formula, space group, method, result
Mg-Zn-Ga compound MgZn2Ga, P4/mmm, DFT (r2SCAN), Zn 3d PDOS at E_F (states/eV/Zn atom) 0.009; Ga 4s PDOS at E_F (states/eV/Ga atom) 0.066; Ga 4p PDOS at E_F (states/eV/Ga atom) 0.46
SrCrMnP2 (strontium chromium manganese phosphide), I-4m2, DFT (r2SCAN), Sr 4d PDOS at E_F (states/eV/Sr atom) 0.064; Cr 3d PDOS at E_F (states/eV/Cr atom) 0.48; Mn 3d PDOS at E_F (states/eV/Mn atom) 0.23; P 3p PDOS at E_F (states/eV/P atom) 0.18
Hf3RuAl3Si2 (hafnium ruthenium aluminum silicide), P-62m, DFT (r2SCAN), Hf 5d PDOS at E_F (states/eV/Hf atom) 1.05; Ru 4d PDOS at E_F (states/eV/Ru atom) 0.61; Al 3p PDOS at E_F (states/eV/Al atom) 0.18; Si 3p PDOS at E_F (states/eV/Si atom) 0.11
NbPN3, Amm2, DFT (r2SCAN), Nb 4d PDOS at E_F (states/eV/Nb atom) 0.59; P 3p PDOS at E_F (states/eV/P atom) 0.018; N 2p PDOS at E_F (states/eV/N atom) 0.022